When Zr2CoZn (space group Amm2) is calculated with r2SCAN, the quadrupole coupling size (Zn) is 15.2 MHz and the highest NQR line (Zn) is 4.52 MHz.
We ran r2SCAN on Y$_2$Pt$_5$Cu$_2$Au (space group P4/mbm) and found that its states at the Fermi level is 0.41 per eV per atom.
When Hg$_3$MnBr$_8$ (space group R$\bar{3}$m) is calculated with r2SCAN+U+rVV10, the mean electron mass is 0.30 m_e.
When Ca$_2$Ag$_4$Zn$_3$Ga (space group P$\bar{4}$m2) is calculated with r2SCAN, the unscreened plasma energy of free electrons is 5.83 eV, the least unscreened plasma energy over polarisations is 5.00 eV, the lowest plasmon is 10.41 eV, the plasmonic quality −ε1/ε2 at 633 nm is 2.2, the sunlight absorbed by an opaque piece is 18 % and the daylight through a 10 nm film is 38 %.
We ran r2SCAN on Y$_3$Cu$_2$Al$_4$ (space group C2/m) and found that its states at the Fermi level per eV per atom of its element (Y 4d) is 0.73, its states at the Fermi level per eV per atom of its element (Cu 3d) is 0.094 and its states at the Fermi level per eV per atom of its element (Al 3p) is 0.24.
We ran r2SCAN+rVV10 on AlMnCs2S4 (space group Fddd, No. 70) and found that its nearest neighbours (Al–S) is 2.25 Å, its nearest neighbours (Mn–S) is 2.29 Å and its nearest neighbours (Cs–S) is 3.61 Å.
We ran r2SCAN on CaGaGe (space group C2/m) and found that its energy of formation is -0.54 eV/atom.
When ScMgPdPt (space group F$\bar{4}$3m) is calculated with r2SCAN, the states at Fermi level with spin-orbit coupling is 0.48 per eV per atom.
When Sr2Ni2Cu (space group Immm) is calculated with r2SCAN, the interband ε2 (3 eV) is 9.0 and the interband ε2 (5 eV) is 3.7.
We ran r2SCAN on Ti$_3$Rh$_2$Au (space group P4/mmm) and found that its electrons per atom (filled shells, Ti 3d) is 2.8, its band centre from the Fermi level (filled shells, Ti 3d) is -2.28 eV, its electrons per atom (filled shells, Rh 4d) is 8.3, its band centre from the Fermi level (filled shells, Rh 4d) is -3.48 eV, its electrons per atom (filled shells, Au 5d) is 9.6 and its band centre from the Fermi level (filled shells, Au 5d) is -5.33 eV.
We ran r2SCAN+rVV10 on Te$_3$Se (space group C2/m) and found that its calculated band gap is 0.00 eV.
When Ra2Cu2CmNbO8 (space group P4/mmm) is calculated with r2SCAN shifted to the HSE06 gap, the refractive index at 589 nm (across c) is 2.87 and the refractive index at 589 nm (along c) is 2.21.
When Mg$_2$AgZn (space group Pmmm) is calculated with r2SCAN, the bulk modulus is 64 GPa.
When C8H15ClN2O (space group P-1) is calculated with r2SCAN+rVV10 shifted to the HSE06 gap, the refractive index at long wavelengths is 1.64, the electronic permittivity is 2.70, the refractive index at 589 nm is 1.66, the birefringence at long wavelengths is 0.139, the birefringence at 589 nm is 0.151 and the Abbe number is 44.
We ran r2SCAN+rVV10 on rock-salt BaS (space group Fm$\bar{3}$m) and found that its mean Bader charge (Ba) is 1.46 e and its mean Bader charge (S) is -1.46 e.
When KHg(CN)$_2$Cl·H$_2$O (space group Pnma) is calculated with r2SCAN+rVV10, the electrons per atom (filled shells, K 3p) is 6.0, the band centre from the valence band top (filled shells, K 3p) is -11.68 eV, the electrons per atom (filled shells, Hg 5d) is 9.8, the band centre from the valence band top (filled shells, Hg 5d) is -6.07 eV, the electrons per atom (filled shells, C 2p) is 2.6 and the band centre from the valence band top (filled shells, C 2p) is -3.86 eV.
We ran r2SCAN+rVV10 on C$_{17}$H$_{15}$ClO (space group P$\bar{1}$) and found that its quadrupole coupling size (Cl) is 67.0 MHz and its highest NQR line (Cl) is 33.6 MHz.
When TlHg$_2$InBr$_8$ (space group P$\bar{1}$) is calculated with r2SCAN+rVV10, the volume is 32.3 Å³/atom.
We ran r2SCAN on CaCu$_2$Al$_9$ (space group I4$_1$/amd) and found that its permittivity at 633 nm (ε1) is -28 and its permittivity at 633 nm (ε2) is 27.
When MnHgBaCl4 (space group P2_1/m, No. 11) is calculated with r2SCAN+U+rVV10, the mean Bader basin volume (Ba) is 26.6 Å³, the mean Bader basin volume (Hg) is 39.9 Å³, the mean Bader basin volume (Mn) is 12.9 Å³ and the mean Bader basin volume (Cl) is 31.8 Å³.
We ran r2SCAN+rVV10 on C$_{16}$H$_{12}$N$_2$O$_6$Zn (space group P$\bar{1}$) and found that its elastic constant (C11) is 23.0 GPa, its elastic constant (C12) is 15.4 GPa, its elastic constant (C13) is 19.1 GPa, its elastic constant (C22) is 34.0 GPa, its elastic constant (C23) is 18.2 GPa and its elastic constant (C33) is 42.6 GPa.
We ran r2SCAN on Hf$_5$Al$_3$ (space group P6$_3$/mcm) and found that its energy of formation is -0.34 eV/atom.
We ran r2SCAN on LaMnCuP$_2$ (space group I$\bar{4}$m2) and found that its field gradient Vzz (P) is -1.97 ×10²¹ V/m² and its field gradient's asymmetry (P) is 0.18.
We ran r2SCAN on CaIn$_2$Ge$_2$ (space group P$\bar{3}$m1) and found that its nearest neighbours (In–Ge) is 2.71 Å and its nearest neighbours (Ca–Ge) is 3.11 Å.
When KYCl4 (space group P2/c) is calculated with r2SCAN+rVV10 shifted to the HSE06 gap, the refractive index at long wavelengths is 1.67, the electronic permittivity is 2.80, the refractive index at 589 nm is 1.70, the birefringence at long wavelengths is 0.040, the birefringence at 589 nm is 0.044 and the Abbe number is 41.
We ran r2SCAN shifted to the HSE06 gap on Ca$_3$CrN$_4$ (space group Pmn2$_1$) and found that its refractive index at 589 nm (along a) is 2.61, its refractive index at 589 nm (along b) is 2.61 and its refractive index at 589 nm (along c) is 2.49.
When K4CeHo3O8 (space group R-3m) is calculated with HSE06 (remark: 4f levels left out), the calculated band gap is 2.55 eV.
When Hf2IrPd (space group C2/m) is calculated with r2SCAN, the colour CIELAB (L*) is 76, the colour CIELAB (a*) is -1, the colour CIELAB (b*) is 4 and the colour CIELAB (C*) is 4.
When SrNiRhCu (space group R3m) is calculated with r2SCAN, the electrons per atom (filled shells, Ni 3d) is 8.9, the band centre from the Fermi level (filled shells, Ni 3d) is -1.57 eV, the electrons per atom (filled shells, Rh 4d) is 8.7, the band centre from the Fermi level (filled shells, Rh 4d) is -2.36 eV, the electrons per atom (filled shells, Cu 3d) is 9.8 and the band centre from the Fermi level (filled shells, Cu 3d) is -2.89 eV.
When YZrGa$_6$ (space group P4/mmm) is calculated with r2SCAN, the unscreened plasma energy of free electrons is 5.90 eV, the lowest plasmon is 14.70 eV, the plasmonic quality −ε1/ε2 at 633 nm is 0.15, the sunlight absorbed by an opaque piece is 31 %, the daylight through a 10 nm film is 15 % and the width of hyperbolic range is 0.00 eV.
When In$_6$SnBi (space group P4/mmm) is calculated with r2SCAN, the plasma frequency is 7.84 eV, the rms Fermi velocity is 11.8 ×10⁵ m/s, the resistivity times mean free path is 10.1 ×10⁻¹⁶ Ω m², the lowest plasma frequency is 7.71 eV, the highest plasma frequency is 8.10 eV and the resistivity times mean free path along best axis is 10.0 ×10⁻¹⁶ Ω m².
When NbW3Te6Se2 (space group Pmm2) is calculated with r2SCAN+rVV10, the bulk modulus is 43 GPa.